Calculated properties

Co [P63/mmc], in shear on (11-22) along [11-2-3], other stresses relaxed | PBEsol | τ_true at shear strain γ = 12.2%: 11.3 GPa | τ_true at shear strain γ = 14%: 10.7 GPa